When C4H10N2O2 (#62) is calculated with HSE06 hybrid DFT, the calculated band gap is 6.12 eV.

We ran r2SCAN+rVV10 on Fr2Rb5O2Br3 (#139) and found that its calculated band gap is 0.91 eV.

We ran r2SCAN+rVV10 on C12H12F6N4Si (#2) and found that its calculated band gap is 3.68 eV.

We ran r2SCAN+rVV10 on AsOBr (#5) and found that its calculated band gap is 2.92 eV.

We ran HSE06 hybrid DFT on Rb2OsCl4F2 (#139) and found that its calculated band gap is 2.17 eV.

When CsK2TaPo4 (#121) is calculated with HSE06 hybrid DFT, the calculated band gap is 1.56 eV.

When Cs2LiNp2S6 (C2/m) is calculated with HSE06 hybrid DFT, the calculated band gap is 0.89 eV.

We ran r2SCAN meta-GGA on Ra2ScO3Cl (#129) and found that its calculated band gap is 4.02 eV.

In experiments on SnS (orthorhombic, Pnma), the band gap is 1.08 eV. We ran HSE06 hybrid DFT on SnS (P212121) and found that its calculated band gap is 1.77 eV.

When Ba2Sr4N3I3 (P-3m1) is calculated with HSE06 hybrid DFT, the calculated band gap is 1.94 eV.

When AlPSeS3 (#1) is calculated with HSE06 hybrid DFT, the calculated band gap is 3.03 eV.

When AlTa(PO4)2(SO4) (#9) is calculated with HSE06 hybrid DFT, the calculated band gap is 5.16 eV.